The (11-20) surface of InGa3N2As2 in P3m1 (3.6 Å film) was studied in HSE03, where its ionization potential equals 5.7 eV.

A sheet of ZrSnS4 in C2/m (1 layer) was studied in r²SCAN+D3(BJ), where its ionization potential equals 7.0 eV.

a (010)-oriented orthorhombic Rb2PdO2 surface in #71 (12.3 Å thick layer) was studied in r²SCAN+D3(BJ)-ATM, where its ionization potential equals 2.5 eV.

The (110) facet of brannerite (UTi2O6) (3.4 Å thick layer) was studied in r2SCAN meta-GGA, where its ionization potential equals 4.7 eV.